DFT results

Rh2Ru(001) surface (space group I4/mmm, #139), 17.0 Å thick / r2SCAN+SOC / electron work function: 4.80 eV
Pt2ScSrZn(100) surface (space group I-4m2, #119), 4.2 Å thick / hybrid DFT (HSE06) / electron work function: 3.26 eV
Ag2GaSc4Zn(11-20) surface (space group R-3m, #166), 4.7 Å thick / HISS / electron work function: 3.74 eV
Zr2Zn3 (space group Fdd2), (100) surface, 9.3 Å film / r2SCAN+SOC / electron work function: 3.76 eV
SnZr2(101) surface (space group I4/mcm, #140), 10.9 Å thick / DFT-PBEsol / electron work function: 3.70 eV
In2Te(010) surface (space group Cmcm, #63), 6.5 Å thick / hybrid DFT (HSE06) / electron work function: 4.54 eV
Mo3Ta4(11-20) surface (space group R3m, #160), 4.5 Å thick / hybrid DFT (HSE06) / electron work function: 4.60 eV
Ti2TaGe2 (space group P4/mbm), (100) surface, 13.5 Å film / HSE03+SOC / electron work function: 4.20 eV
AuNb2, (100)-oriented film, film thickness ~8 Å / hybrid DFT (HSE06) / electron work function: 3.66 eV
TaW4Mo4, (100) film, about 10 Å thick (on the ordered crystal's own axes), with Ti for the outermost Mo / DFT (r2SCAN) / electron work function: 3.69 eV
VCo2NiSi5 (space group Imm2), (100) surface, 5.6 Å film / DFT-PBEsol / electron work function: 4.77 eV
O3RuV(010) surface (space group P-1, #2), 16.9 Å thick / DFT (r2SCAN) (remark: doubtful) / electron work function: 4.40 eV
Pt2Rh, (001)-oriented film, about 12 Å thick, with iridium in place of the outermost platinum / MGGAC / electron work function: 5.53 eV
AlIn2(001) surface (space group C2/c, #15), 8.9 Å thick / hybrid DFT (HSE06) / electron work function: 3.92 eV
Mg3Zn2Sn (space group P4/mmm), (110) surface, 4.7 Å film / r2SCAN+SOC / electron work function: 3.79 eV
AuCaLaPd(110) surface (space group F-43m, #216), 12.7 Å thick / HSEsol+SOC / electron work function: 2.75 eV
PtRh3(100) surface (space group I4/mmm, #139), 5.7 Å thick / hybrid DFT (HSE06) / electron work function: 5.15 eV
Ag2PtY(100) surface (space group I4/mmm, #139), 6.0 Å thick / WC / electron work function: 3.79 eV
AgAl2Cu4Ni(11-20) surface (space group R3m, #160), 4.1 Å thick / SG4 / electron work function: 4.41 eV
CuGe2SrZn(100) surface (space group P4/nmm, #129), 8.6 Å thick / DFT (r2SCAN) / electron work function: 3.82 eV
Pt2SrZn4(100) surface (space group P42/mnm, #136), 11.5 Å thick / HISS / electron work function: 3.93 eV
Al3CuY2(10-10) surface (space group P63/mmc, #194), 4.8 Å thick / DFT (r2SCAN) / electron work function: 3.12 eV
FeMoO6Sr2(100) surface (space group I4/m, #87), 8.3 Å thick / DFT (LDA) (remark: doubtful) / electron work function: 4.24 eV
Hf2IrPd, (001) film, about 9 Å thick (on the ordered crystal's own axes), with Ni for the outermost Ir / DFT (r2SCAN) / electron work function: 3.92 eV